DFT results

We ran HSE06 on r2SCAN geometries on an O atom (neighbours Zn at 1.95 Å (which has 5 O), Zn at 2.00 Å (4 O), In at 2.05 Å (6 O); 3.69 Å from the defect) at an O vacancy holding one H (charge -1; as H on metal; the missing O was bonded to 1 In and 2 Zn; nearest metals Zn at 1.9 Å, In at 2.2 Å, Zn at 2.4 Å, Ga at 3.0 Å and Zn at 3.5 Å) in amorphous InGaZnO₄ (remark: such values missed their lab check; a learned potential made the glass; metals trap two of the electrons, and in HSE06 such forms are almost never as stable as charge +1) and found that its oxygen-17 quadrupolar coupling C_Q is 4.67 MHz and its quadrupolar asymmetry is 0.46.

When an O atom (bonded to 2 In, 1 Ga and 1 Zn at 1.88 to 2.24 Å) in amorphous In-Ga-Zn-O (In:Ga:Zn = 4:2:3) (undefected host, quenched structure no. 6) is calculated with HSE06 on r2SCAN geometries (remark: such values missed their lab check; a learned potential made the glass), the oxygen-17 quadrupolar coupling C_Q is 2.66 MHz.